Calculated properties

hexagonal Nb1 Ni3 (P6<sub>3</sub>/mmc, no. 194) | r2SCAN | crystal density: 9.281 g/cm3 | ⟨d<sub>NN</sub>⟩: 2.498 Å | lattice parameter a: 5.092 Å | c lattice constant: 4.287 Å | average distance from Nb to its 12 nearest neighbors: 2.583 Å
monoclinic Ba2 Ir1 O6 Sr1 (C2/m, no. 12) | HSE06 | crystal density: 6.890 g/cm3 | ⟨d<sub>NN</sub>⟩: 2.133 Å | lattice parameter a: 10.40 Å | b-axis length: 6.006 Å | c lattice constant: 6.120 Å | interaxial angle β in the conventional cell: 124.9 °
trigonal O6 Ru1 Sb2 Sr3 (P-3m1, no. 164) | r2SCAN | crystal density: 6.301 g/cm3 | ⟨d<sub>NN</sub>⟩: 2.193 Å | lattice parameter a: 5.657 Å | c lattice constant: 6.690 Å | average distance from Sr to its 6 nearest neighbors: 2.719 Å
orthorhombic Mo1 S6 Te2 W2 Zr1 (Imm2, no. 44) | r²SCAN+D3(BJ) | crystal density: 6.649 g/cm3 | ⟨d<sub>NN</sub>⟩: 2.479 Å | lattice parameter a: 3.347 Å | b-axis length: 25.76 Å | c lattice constant: 5.806 Å | average distance from W to its 3 nearest neighbors: 2.406 Å